Calculated properties

Crystal  Symmetry  Case  Theory  Result
rhombohedral Cu₃AsSe₃S  R3m  under 1 GPa  DFT-HSE06  volume 20 Å3/atom
Ta3WCo2  Fmm2  -1.5% biaxial strain in the (001) plane  MACE-MPA-0 (machine-learned potential)  total energy per atom referenced to zero strain 6.562 meV atom⁻¹; average in-plane stress (σ_xx + σ_yy)/2 (tensile > 0) -4.700 GPa